First-principles data

* In4Al2PSb5 [P3m1]: r2SCAN+SOC formation energy per atom -0.21 eV atom⁻¹
* magnesium zinc oxide Mg₃ZnO₄ [Pmm2]: optB86b-vdW (remark: doubtful: it includes the strain energy of another functional's geometry) formation energy per atom -2.57 eV atom⁻¹
* Si5C3 [I-42m]: GGA-PBEsol formation energy per atom 0.07 eV atom⁻¹
* RbCl2 [I4/mmm]: PBEsol+D3(BJ) formation energy per atom -1.70 eV atom⁻¹